First-principles data

Q: What does DFT-r2SCAN give for Fe4YbSb12 (space group #204)?
A: The bulk modulus B is 74 GPa.

Q: What does r2SCAN+rVV10 give for SeS2 (space group C2)?
A: The bulk modulus B is 18 GPa.

Q: What does DFT-r2SCAN give for MgTiCoIr (space group F-43m)?
A: The bulk modulus B is 159 GPa.

Task: estimate the DFT-r2SCAN result for MgCu5Al2 (space group P4/mmm).
Answer: bulk modulus B 123 GPa